DFT results

Y4MgAgZn2 in R-3m
functional: r²SCAN
shear modulus: 31.2 GPa
Young's modulus E: 79.7 GPa
Poisson's ratio σ: 0.28
ρ_calc: 5.34 g/cm³
bulk modulus under hydrostatic loading: 60.1 GPa
universal elastic anisotropy (A_U): 0.55

orthorhombic AlPtRuSc in #47
functional: r²SCAN
shear modulus: 90.1 GPa
Young's modulus E: 232 GPa
Poisson's ratio σ: 0.29
ρ_calc: 10.1 g/cm³
bulk modulus under hydrostatic loading: 184 GPa
universal elastic anisotropy (A_U): 0.20

orthorhombic Al2LaY3 in #26
functional: r²SCAN
shear modulus: 25.4 GPa
Young's modulus E: 65.3 GPa
Poisson's ratio σ: 0.29
ρ_calc: 4.58 g/cm³
bulk modulus under hydrostatic loading: 50.5 GPa
universal elastic anisotropy (A_U): 1.1

trigonal FePd2 in #164
functional: r²SCAN
shear modulus: 62.3 GPa
Young's modulus E: 167 GPa
Poisson's ratio σ: 0.34
ρ_calc: 10.5 g/cm³
bulk modulus under hydrostatic loading: 175 GPa
universal elastic anisotropy (A_U): 1.0

tetragonal GeNbZr2 in #123
functional: r²SCAN
shear modulus: 49.4 GPa
Young's modulus E: 131 GPa
Poisson's ratio σ: 0.33
ρ_calc: 7.46 g/cm³
bulk modulus under hydrostatic loading: 128 GPa
universal elastic anisotropy (A_U): 0.47

tetragonal Hf4ScZn5 in #123
functional: r²SCAN
shear modulus: 52.3 GPa
Young's modulus E: 136 GPa
Poisson's ratio σ: 0.30
ρ_calc: 10.1 g/cm³
bulk modulus under hydrostatic loading: 115 GPa
universal elastic anisotropy (A_U): 2.1

monoclinic Au4PdSc in #12
functional: r²SCAN
shear modulus: 39.6 GPa
Young's modulus E: 109 GPa
Poisson's ratio σ: 0.38
ρ_calc: 15.1 g/cm³
bulk modulus under hydrostatic loading: 150 GPa
universal elastic anisotropy (A_U): 1.1

tetragonal Cu2NbO8SmSr2 in #140
functional: r²SCAN
shear modulus: 79.8 GPa
Young's modulus E: 202 GPa
Poisson's ratio σ: 0.27
ρ_calc: 6.42 g/cm³
bulk modulus under hydrostatic loading: 141 GPa
universal elastic anisotropy (A_U): 0.41

cubic CoPtSi in #216
functional: r²SCAN
shear modulus: 81.6 GPa
Young's modulus E: 211 GPa
Poisson's ratio σ: 0.29
ρ_calc: 11.3 g/cm³
bulk modulus under hydrostatic loading: 168 GPa
universal elastic anisotropy (A_U): 0.31

Ca2CoIr3Ga4 in P-4m2
functional: r²SCAN
shear modulus: 25.8 GPa
Young's modulus E: 72.1 GPa
Poisson's ratio σ: 0.40
ρ_calc: 9.20 g/cm³
bulk modulus under hydrostatic loading: 111 GPa
universal elastic anisotropy (A_U): 0.97

orthorhombic B6BrNa3O10 in #62
functional: r²SCAN
shear modulus: 32.8 GPa
Young's modulus E: 79.6 GPa
Poisson's ratio σ: 0.21
ρ_calc: 2.62 g/cm³
bulk modulus under hydrostatic loading: 42.0 GPa
universal elastic anisotropy (A_U): 1.4

tetragonal AuZnZr2 in #139
functional: r²SCAN
shear modulus: 32.0 GPa
Young's modulus E: 88.0 GPa
Poisson's ratio σ: 0.37
ρ_calc: 9.71 g/cm³
bulk modulus under hydrostatic loading: 113 GPa
universal elastic anisotropy (A_U): 4.5